{"compound": "substitutional Sn on the Si sublattice at the (211) twin boundary in C11b WSi2", "system": "one solute per 0.85 nm² of boundary area", "method": "r²SCAN", "remark": "not checked against measurements", "segregation energy at the most stable site, relative to a substitutional site in bulk WSi2 (negative = favorable segregation) [eV]": -1.15}